Computed values

We ran PET-OMat-S (machine-learned potential) on Ge2 Ta1 V2 Zr1 (P4mm) and found that its cell volume per atom is 16 Å³ per atom.
When Au3 Bi1 In1 Sb1 (Cmmm) (SL with (m, n) = (1, 1)) is calculated with DFT-PBEsol, the E_f is -0.1 eV per atom.